Computed values

HSE06 ΔSCF on r2SCAN+rVV10 geometries gives a Ta atom (bonded to 5 N, and to O of the surface) of intact adsorbed Ta(NMe2)5 on SiO2 (amorphous, dried, strained and exposed Si, free OH: 1.4/nm²) (coverage = 0.69/nm2) (remark: not checked against measurements; one small patch, and a learned potential made the glass; the surface is metastable, as it has a lower form; at best metastable, as a reacted form is lower; less sure for a transition metal in a compound) a core-level Ta 4f7/2 binding-energy shift relative to Ta bonded to 5 N in gaseous Ta(NMe2)5 of 2.03 eV. HSE06 on r2SCAN geometries gives an O atom (bonded to 1 Ga and 2 Zn; 2.97 Å from the defect) at interstitial H (charge +1; as a hydroxyl; nearest metals Zn at 2.4 Å, Zn at 2.5 Å, Zn at 2.5 Å, Ga at 3.0 Å and Zn at 3.0 Å) in amorphous GaZnO_x (Ga/Zn = 1/1) (remark: such values missed their lab check; a learned potential made the glass) a C_Q (e²qQ/h) of ¹⁷O of 4.88 MHz. HSE06 predicts that B_i in cubic Dy2O3 (remark: a lower state may be missing; a charge may not be stable; the host's gap may be too narrow; this method missed its lab check; 4f levels left out) has an E(0/-) - E_VBM of 4.87 eV, an E_CBM - E(0/-) of 0.59 eV, an E(-/2-) - E_VBM of 5.05 eV, an E_CBM - E(-/2-) of 0.41 eV, an E(2-/3-) - E_VBM of 5.45 eV and an E_CBM - E(2-/3-) of 0.01 eV. harmonic transition-state theory on RPBE//rev-vdW-DF2 gives the reaction cyclo[CH(O)CHCH2CH2CHCH]* → chd* + O* on Ir(100) (chd: 1,3-cyclohexadiene) a base-10 logarithm of the forward reaction rate constant in s⁻¹ at 200 °C of 3.7, a base-10 logarithm of the forward reaction rate constant in s⁻¹ at 300 °C of 5.3, a base-10 logarithm of the forward reaction rate constant in s⁻¹ at 400 °C of 6.5 and a log10 of the reverse rate constant in s⁻¹ at 300 °C, per site at unit coverages of -0.4. r²SCAN predicts that cleavage along a (100) plane doped with P at Mo sites in Mo in Im-3m, no. 229 (1 P per 4 primitive in-plane unit cells (planar density 2.52 × 10¹⁴ cm⁻²), electrically neutral cell, fracture plane between layers initially 1.58 Å apart) (remark: not checked against measurements; r2SCAN probably overstates the clean faces' magnetism) has a relaxed W_sep (total for the two surfaces) of 5.90 J m-2. HSE06 gives Sc_Si in Si2N2O in Cmc2_1, no. 36 (charge +1, spin 1, about C1 symmetry, nucleus: Si with 1 O at 1.59 Å and 3 N at 1.70 to 1.73 Å, 4.38 Å from the atom with the most spin) (remark: the isotropic part lacks core polarization) a weakest principal silicon-29 hyperfine coupling of 12.8 MHz, an intermediate-magnitude principal value of the ²⁹Si hyperfine tensor of 13.2 MHz and a ²⁹Si A-tensor eigenvalue of greatest magnitude of 13.5 MHz. rev-vdW-DF2 gives the reaction 3 Hf(N(CH3)2)3Cp(g) + 3 N2H4(g) → Hf3N4(s) + 3 CpH(g) + 9/2 C2H4(g) + 9 HCN(g) + 15 H2(g) + 2 NH3(g) (remark: this method missed its lab check, putting depositions too far uphill) a reaction energy (electronic) of 15.88 eV, a Gibbs free energy change at 200 °C for gaseous reactants and products each at 1 bar of -6.59 eV, a Gibbs free energy change at 300 °C for gaseous reactants and products each at 1 bar of -10.35 eV and a Gibbs free energy change at 400 °C for gaseous reactants and products each at 1 bar of -14.13 eV. rev-vdW-DF2 predicts that Ta(CH3)3Cl2* → Ta(CH3)2Cl2* + CH3* on Al3Ta(110) with Al termination and a CH3CH(CH2)CH3 precoverage of 3.6 per nm² (slab cell with a surface area of 1.4 nm²) (remark: this method missed its lab check on clean surfaces' barriers; DFT didn't follow the whole path) has an intrinsic activation energy of the surface step, from the adsorbed reactant of 1.18 eV and a transition-state energy referenced to the vapour-phase reactant of 0.74 eV.